Within r²SCAN, the (010) surface plane of AuSnIrS3 in Cmcm, #63 (terminated by Au over Sn) is found to have an E_vac − EF of 4.82 eV.